Q: What does LDA give for Ir2CoNi [C2/m] (uniaxial ε_[100] = +1.5%, ε⊥ = 0)?
A: The density of states within about 0.2 eV of the Fermi energy is 1.531 states/eV per atom, the average electron speed at the Fermi level is 3.022 10⁵ m/s, the spin polarisation of the electronic states near the Fermi level is -10.22 % and the largest single-site spin moment (m_max) is 1.448 μB.

Q: What does vdW-DF3-opt2 give for La4Zn3Ga [R-3m]?
A: The density of states within about 0.2 eV of the Fermi energy is 1.069 states/eV per atom.

Q: What does PBEsol give for CaLuTeSe [R3m]?
A: The density of states within about 0.2 eV of the Fermi energy is 0.370 states/eV per atom, the average electron speed at the Fermi level is 6.045 10⁵ m/s, the shear modulus (VRH average) is 36.65 GPa, the VRH-averaged elastic modulus E is 91.65 GPa, the C11 is 107.9 GPa and the C12 is 29.28 GPa.

Task: estimate the HISS result for Pt2Ag3 [R-3m].
Answer: density of states within about 0.2 eV of the Fermi energy 0.295 states/eV per atom

Task: estimate the PBEsol result for Ti2PtAuIn2 [P-6m2].
Answer: density of states within about 0.2 eV of the Fermi energy 0.796 states/eV per atom, shear modulus (VRH average) 44.98 GPa, VRH-averaged elastic modulus E 122.3 GPa, C11 236.1 GPa, C12 148.8 GPa and C13 79.95 GPa

Task: estimate the PBEsol result for ordered Nb0.5Ta0.5Al [Cmmm].
Answer: density of states within about 0.2 eV of the Fermi energy 0.447 states/eV per atom

Q: What does SCAN+rVV10 give for NaTiSe2 [I-4m2]?
A: The density of states within about 0.2 eV of the Fermi energy is 0.439 states/eV per atom, the average electron speed at the Fermi level is 1.902 10⁵ m/s, the spin polarisation of the electronic states near the Fermi level is 99.50 % and the largest single-site spin moment (m_max) is 0.905 μB.

Task: estimate the MN12-SX result for MgScPt [Cmcm] ((001) biaxial strain, ε = -4.5%).
Answer: density of states within about 0.2 eV of the Fermi energy 0.473 states/eV per atom